β-Si3N4(0001) with 6.0 NH2 and 6.0 NH per nm², N atom (in C9H24N3Zr; bonded to 2 C and Zr; one of 3 alike) of the adsorbed product of the step N-H* + Zr(NEtMe)4 → N-Zr(NEtMe)3* + HNEtMe, coverage 0.67 per nm² by PBEsol ΔSCF on r2SCAN+rVV10 geometries (remark: not checked against measurements; the product may have lower forms) -> core-level N 1s binding-energy shift (relative to N bonded to 2 C and Zr in gaseous Zr(NEtMe)4) -1.45 eV
fcc Cu Σ13 (431)[-111] symmetric tilt grain boundary containing Ta, one impurity atom per 0.98 nm² by GGA-PBEsol (remark: only its sign in r2SCAN was checked against measurements) -> Rice-Wang change in the work of separation per solute atom (negative if embrittling) (solute left where the cleavage finds it) 1.17 eV
subsurface S_i in Al3Ta(110) (Al termination), energetically most favourable site 2.15–5 Å into the slab, at 1.4 S atoms per square nanometre by rev-vdW-DF2 (remark: this method missed its lab check on pure metals; metastable, as a structure with a displaced host atom lies over 1 eV lower) -> absorption energy (S taken from gaseous H2S minus H2, negative if exothermic) 3.38 eV, energy relative to S on the surface 5.32 eV
aqueous cleavage of the Si-Si bond of SiH2-SiH2 in the ring SiH2(SiH2)5 (a cluster model of amorphous silicon) by HF, associative pathway, 3 additional explicit waters, etchant concentration 1 mol/L by ωB97M-V/SMD//B3LYP-D4 (remark: this method missed its lab check) -> Gibbs energy of the reactant complex relative to the separated reactants (25 °C) 27.3 kJ/mol, Gibbs energy of the intermediate relative to the separated reactants (adduct, 25 °C) 81.4 kJ/mol, Gibbs energy of the second transition state relative to the separated reactants (Si-Si breaks and H transfer, 25 °C) 99.9 kJ/mol, Gibbs energy of the product complex relative to the separated reactants (25 °C) -46.6 kJ/mol
a 5-atom Mn cluster on bare Si(100), with buckled dimers (p(2×2)), unreacted with the surface by rev-vdW-DF2 (remark: the same calculation in r2SCAN+rVV10 missed its lab check; an atom lies within the surface; may include a change of the surface itself; the flat form isn't level) -> energy of the heaped or upright form less the flat-lying form 0.63 eV
amorphous HfO2/amorphous In3GaZn2O8 heterostructure, O atom (bonded to 1 Zn at 1.98 Å, 1 Hf at 2.01 Å and 1 In at 2.11 Å; 6.5 Å from the defect's centre; 0.7 Å into the amorphous In3GaZn2O8 from the interface) at an O vacancy with added 2 H (charge +4; 0.3 Å into the amorphous In3GaZn2O8 from the interface) in a stack by r2SCAN ΔSCF on HSE06 geometries (remark: atoms' shifts narrowly missed their lab check; one small model of the interface; includes a wider rearrangement of the stack; the passivant doesn't stay bonded at the defect) -> core-level O 1s binding-energy shift (relative to the same atom without the defect) 0.67 eV
F⁻-assisted Si–Ge bond oxidation by H2O2 in water for the SiH2(OH)-GeH3 cluster model of SiGe, nonconcerted oxidation, 3 additional explicit H₂O, 1 M preformed etchant complex by ωB97M-V/SMD//B3LYP-D4 (remark: this method missed its lab check) -> Gibbs energy of the reactant complex relative to the separated reactants (25 °C) 8.1 kJ/mol, Gibbs energy of the first transition state relative to the separated reactants (Si-O forms and H transfer, 25 °C) 46.8 kJ/mol, Gibbs energy of the first intermediate relative to the separated reactants (adduct, 25 °C) 41.2 kJ/mol, Gibbs energy of the second transition state relative to the separated reactants (2 H transfers, 25 °C) 51.9 kJ/mol, Gibbs energy of the second intermediate relative to the separated reactants (adduct, 25 °C) 39.6 kJ/mol, Gibbs energy of the third transition state relative to the separated reactants (Ge-O forms, Si-Ge breaks, O-O breaks and H transfer, 25 °C) 68.2 kJ/mol
Ruddlesden-Popper Sr5Ti4O13 with 1 Pb for Sr in 2 formula units, stress-free, space group P1, the ideal Ruddlesden-Popper cell's axes a ≤ b by LDA (remark: not checked against measurements) -> lattice constant a 3.848 Å, lattice constant b 3.856 Å, lattice constant c 35.589 Å, volume per formula unit 263.99 Å³, mean bond angle at the anions that join octahedra 172.9 degrees, largest deviation of a cell angle from 90° 0.4 degrees
an extra B atom in amorphous Ti42Si8N50, mean over cells, no tunneling by r2SCAN + harmonic transition-state theory (remark: not checked against measurements; a most stable site has a host atom moved to another place, and a lower one may have been missed; mostly host atoms move at a saddle, so the prefactor is poor; the glass itself settled at a site, which makes this unsure; a cell of the glass isn't fully settled; the settled glass's own saddles weren't calculated, which makes the barrier unsure; an unconverged hop may be higher; for H in metallic glasses such barriers are mostly above the measured ones; a learned potential made the glass; may be off by several orders of magnitude) -> log10 of the diffusivity in m²/s (25 °C) -60.0, log10 of the diffusivity in m²/s (100 °C) -49.3, log10 of the diffusivity in m²/s (400 °C) -30.3
W in Pm-3n, Sc impurity by RPBE on r2SCAN geometries (remark: the same calculation in r2SCAN missed its lab check on differences between solutes) -> equilibrium activation energy of diffusion by vacancies, from its most stable site 6.22 eV
hydroxyl-covered monoclinic HfO2(001) with a bridging OH density of 7.6 × 10¹⁴ cm⁻², surface Hf atom (bonded to 6 O, and to N of the adsorbate; 0.9 Å below the adsorbate-free surface's top heavy atom) beside the adsorbed product of the step O-H* + O-Hf(NMe2)3* → (O)2Hf(NMe2)2* + HNMe2 (earlier: Hf(NMe2)4 binds at O-H and loses NMe2 as HNMe2), adsorbed at a surface density of 0.95 × 10¹⁴ per cm² by PBEsol ΔSCF on r2SCAN+rVV10 geometries (remark: its lab check passed, but had no case like this; the product may have lower forms; less sure for a transition metal in a compound) -> core-level Hf 4f7/2 binding-energy shift (relative to the substrate's own line) -0.05 eV
InGaZnO4 in P2/m, gallium vacancy complexed with an aluminum substitutional on gallium, cation-ordered structure, total magnetic moment 0 μB for q = -1 and 1 μB for q = -2, metastable configuration at q = -1 by HISS (remark: one charge is never the lowest (negative U); this method missed its lab check) -> transition level above valence band (-1/-2) 1.80 eV, transition level below conduction band (-1/-2) 2.25 eV
amorphous In-Ga-Zn oxide (In:Ga:Zn = 2:1:2), Zn atom (bonded to 4 O at 1.94 to 2.03 Å), defect-free, quenched sample 5 by r2SCAN with semicore states (remark: such values missed their lab check; a learned potential made the glass) -> quadrupole coupling C_Q of ⁶⁷Zn 27.9 MHz
interstitial O near the Si(001)/Si2N2O interface, depth 0.3 Å in Si (interface 2), bonded to 2 Si in charge state 0 and to 2 Si in charge state -2 by TASK (remark: one site in one model; one charge is only metastable; its rebonding leaves an atom further out short of a bond; the defect moves or rebonds away from this site; the same calculation in HSE06 missed its lab check) -> transition level above valence band of Si (0/-1) 2.32 eV
an O vacancy with added NH near the interface of amorphous SiO2 on monolayer MoS2, 1.8 Å into the amorphous SiO2 from interface 1 by HISS (remark: one site in one model; includes a wider rearrangement of the stack; not checked against measurements) -> binding energy (positive if bound) relative to a free NH radical (Fermi level at the VBM of monolayer MoS2) 6.13 eV
clean Ir(111) surface, band of the umbrella of CH3 bonded to Pt (the lower in wavenumber of 2 such; 2 modes per cell) at the reacting site after the step Pt(MeCp)Me3 → C9H15Pt* + H* (Pt(MeCp)Me3 dissociates at a C-H bond of the ring's methyl), cell area 1.0 nm² by GGA-PBEsol (remark: not checked against measurements; the product may have lower forms) -> infrared intensity (per cell, field normal to the surface) 0.1 km/mol
bare Ni(111) surface, ordered monolayer of the thiol C8H18S (R-SH → RS* + ½ H2, R = octyl), 1-molecule cell, 4.81 molecules/nm² by optB88-vdW on rev-vdW-DF2 geometries (remark: not checked against measurements; uncertain by about 0.2 μB) -> change in the ferromagnetic slab's spin moment on coating -0.4 μB per molecule
Cu2O in Pn-3m, Zn on Cu's site next to Zn on Cu's site, in its lowest form at each charge by HSE (remark: the supercell may bias an open shell's anisotropy; not checked against measurements) -> change in formation energy at a hydrostatic volume change of -1.5% (charge +1, Fermi level at the valence band top) 65 meV, change in formation energy at a hydrostatic volume change of +1.5% (charge +1, Fermi level at the valence band top) -68 meV, change in formation energy at -2% biaxial strain in the (001) plane in the most favourable orientation (charge +1, Fermi level at the valence band top) 48 meV, change in formation energy at +2% biaxial strain in the (001) plane in the most favourable orientation (charge +1, Fermi level at the valence band top) 24 meV, change in formation energy at -1% strain under uniaxial stress along [110] in the most favourable orientation (charge +1, Fermi level at the valence band top) 22 meV, change in formation energy at +1% strain under uniaxial stress along [110] in the most favourable orientation (charge +1, Fermi level at the valence band top) 1 meV
4H-SiC in P63mc, mercury substitutional on silicon, 4H polytype, charge +1, spin 3/2, on the hexagonal site of Si, about C3v symmetry, nucleus: Si with 4 C at 1.88 to 1.89 Å, 3.36 Å from the atom with the most spin, mean of 3 alike by HSE (remark: the isotropic part lacks core polarization) -> isotropic ²⁹Si hyperfine coupling a 1.27 MHz, axial ²⁹Si hyperfine coupling b (A∥ = a + 2b) -0.12 MHz
bare Pt(111), Cl atom (in Cl2Si; bonded to Si; one of 2 alike) of reacted SiH2Cl2 (split into Cl2Si (on Pt) and 2 × H (on Pt)), coverage 0.94 per nm² by PBEsol ΔSCF on r2SCAN+rVV10 geometries (remark: not checked against measurements; other products may be lower) -> core-level Cl 2p3/2 binding-energy shift (relative to Cl bonded to Si in gaseous SiH2Cl2, after adding the adsorbate-free surface's work function) -1.91 eV
reaction Rh(EtCp)(chd)* → Rh(cyclo[C(CHCH3)CHCHCHCH])(chd)* + H* on Rh(211) precovered with 7.9 NH per nm², 1.78 nm² cell, chd: 1,3-cyclohexadiene by rev-vdW-DF2 (remark: this method missed its lab check on clean surfaces' barriers; it binds differently on the clean surface) -> energy of the transition state less that on the clean surface, both relative to the gas 3.33 eV
adsorbed HI on the Al-terminated γ-phase TiAl(110) slab with a preadsorbed I coverage of 7.3 nm⁻², surface cell area 1.37 nm² by rev-vdW-DF2 (remark: the surface itself rearranges; the layer rearranges into a lower form than its reference; the layer has a lower arrangement that the search missed; the search may have missed a lower arrangement of the layer; may include a further rebuilding of the surface) -> net Bader charge on the adsorbate -0.03 e, work function change on adsorption 0.05 eV, highest harmonic wavenumber of the adsorbate 2002 cm-1
gaseous MnCp(OH), name: (cyclopentadienyl)(hydroxo)manganese by binary-encounter-Bethe (BEB) theory on G0W0 levels//ωB97X-D3(BJ) (remark: not checked against measurements) -> total electron-impact ionization cross section at 10 eV 0.382 Å², total electron-impact ionization cross section at 12 eV 1.20 Å², total electron-impact ionization cross section at 15 eV 3.01 Å², total electron-impact ionization cross section at 20 eV 6.56 Å², total electron-impact ionization cross section at 30 eV 11.8 Å², total electron-impact ionization cross section at 50 eV 16.4 Å²
Si–Si bond breaking in Si(OH)3–Si(OH)3 by the F⁻ ion in aqueous medium, a molecular cluster model of silicon, associative pathway, 3 additional explicit waters, etchant concentration 1 mol/L by LC-ωPBE-D3(BJ)/SMD//B3LYP-D4 (remark: this method missed its lab check) -> Gibbs energy barrier at 25 °C (largest rise from the reactants or any minimum reached first) 92.3 kJ/mol, log10 of the Eyring rate per bond in s⁻¹ (25 °C, 1 mol/L of etchant) -3.4